DFT results

| Formula | Symmetry | System | Functional | Remark | ¹¹⁹Sn isotropic hyperfine parameter [MHz] | ¹¹⁹Sn dipolar hyperfine coupling T (A∥ = a_iso + 2T) [MHz] |
|---|---|---|---|---|---|---|
| rutile SnO₂ | #136 | N_O–N_O pair, charge +1, spin 1/2, about C1 symmetry, nucleus: Sn with 5 O at 2.05 to 2.07 Å and 1 N at 2.23 Å, 3.24 Å from the atom with the most spin | HSE06 | this charge is never the stable one; the isotropic part lacks core polarization | -676 | -38.7 |